First-principles data

optB88-vdW//rev-vdW-DF2 run on reaction Si2H6* → 2 SiH3* on Si-terminated tetragonal MoSi2(112) precovered with 6.5 Br per nm², 1.24 nm² cell (remark: the same calculation in rev-vdW-DF2 missed its lab check on clean surfaces' barriers; the layer has a lower arrangement that the search missed; the surface itself rearranges; DFT didn't follow the whole path) finished: transition-state energy relative to the gas-phase reactant = 1.36 eV, difference in gas-referenced transition-state energy between the covered and clean surfaces (covered − clean) = 1.16 eV
LAK on r2SCAN geometries run on CdTe (F-43m) with Al on 3.12% of the Cd sites (4.5×10²⁰ cm⁻³), periodic array of neutral dopants, at the undoped r2SCAN+rVV10 lattice, no spin-orbit coupling (remark: not checked against measurements) finished: doping-induced valence band edge shift (aligned at the host cores) = -0.056 eV, remaining spectral weight at the top of the valence band = 97 %, Al contribution to the valence band maximum = 0.1 %, ΔE_CBM (doped minus undoped, host cores aligned) = -0.080 eV, conduction-band-edge spectral weight after doping = 97 %, CBM weight on Al = 2.4 %
B3LYP-D4/C-PCM run on second transition state in the aqueous cleavage of the Ge-N bond of GeF3-NHGe(OH)3 (a cluster model of the oxidised surface of a nitride of Ge) by HF with H3O⁺, 3 further explicit waters, etchant at 1 mol/L, its parts already together, associative path; at this point: 3 H transfers finished: Ge–N_LG distance (LG: leaving group) = 1.871 Å, absolute value of the imaginary frequency = 459 cm^-1
HSE06 on r2SCAN geometries run on amorphous-phase InGaZnO4, Zn atom (bonded to 4 O; 3.71 Å from the defect) at an O vacancy holding one H (charge -1; as H on metal; the missing O was bonded to 3 In and 1 Zn; nearest metals In at 2.1 Å, In at 2.1 Å, In at 2.4 Å, Zn at 2.4 Å and Zn at 3.0 Å) (remark: such values missed their lab check; a learned potential made the glass; it may ionize in a larger cell; metals trap two of the electrons, and in HSE06 such forms are almost never as stable as charge +1) finished: ⁶⁷Zn quadrupole coupling C_Q (eQV_zz/h) = 23.7 MHz